DFT results

Task: estimate the r2SCAN result for LaPdY2 (Pnma).
Answer: electronic density of states at the Fermi level N(EF) 0.72 per eV per atom

Task: estimate the r2SCAN result for CNbPTi (P-3m1).
Answer: electronic density of states at the Fermi level N(EF) 0.21 per eV per atom

Q: What does r2SCAN give for Sr2RuRhGe2 (P-4m2)?
A: The electronic density of states at the Fermi level N(EF) is 0.55 per eV per atom.

Q: What does r2SCAN give for Mg2AgGa2Al2 (C2/m)?
A: The electronic density of states at the Fermi level N(EF) is 0.30 per eV per atom.

Task: estimate the r2SCAN result for Ga6NNb10 (P-31m).
Answer: electronic density of states at the Fermi level N(EF) 0.37 per eV per atom

Task: estimate the r2SCAN result for CaFe3Ge2 (P63/mmc).
Answer: electronic density of states at the Fermi level N(EF) 0.61 per eV per atom

Q: What does r2SCAN give for AlCo6Hf5 (Immm)?
A: The electronic density of states at the Fermi level N(EF) is 0.32 per eV per atom.

Q: What does r²SCAN+rVV10 give for Bi2K (Fd-3m)?
A: The electronic density of states at the Fermi level N(EF) is 0.38 per eV per atom.

Q: What does r2SCAN give for Ca2Cu4Ga3Ge (P-4m2)?
A: The electronic density of states at the Fermi level N(EF) is 0.36 per eV per atom.

Task: estimate the r2SCAN result for BaSrAg (C2/m).
Answer: electronic density of states at the Fermi level N(EF) 0.94 per eV per atom

Q: What does r2SCAN give for Ti4As3 (I-43d)?
A: The electronic density of states at the Fermi level N(EF) is 0.84 per eV per atom.

Q: What does r²SCAN+rVV10 give for AuSeTe2Y4 (P2/m)?
A: The electronic density of states at the Fermi level N(EF) is 0.56 per eV per atom.

Q: What does r2SCAN give for Ca2Cu2As3 (Cmcm)?
A: The electronic density of states at the Fermi level N(EF) is 0.32 per eV per atom.

Q: What does r2SCAN give for Au4Ca3Ga2In2 (P-3m1)?
A: The electronic density of states at the Fermi level N(EF) is 0.46 per eV per atom.

Task: estimate the r2SCAN result for IrMn3V4 (Pmmm).
Answer: electronic density of states at the Fermi level N(EF) 0.65 per eV per atom

Q: What does r2SCAN give for Pt3SiSr3 (C2/m)?
A: The electronic density of states at the Fermi level N(EF) is 0.36 per eV per atom.